A full inhibitor layer of butanethiol (bound by BuSH → C4H9* + S* + ½ H2) on bare tungsten(110) (supercell area 1.48 nm², surface density 2.7 molecules per nm²) was studied in r2SCAN+rVV10 (remark: the first product reacted further; this form may be reached only by further steps), where its mean surface-adsorbate C-W bond length equals 2.43 Å, its mean fragment charge (Bader) for the largest adsorbed piece of a molecule equals -0.54 e and its Δμ per cell vs. the uninhibited surface (positive for positive end outward) equals 1.30 e Å.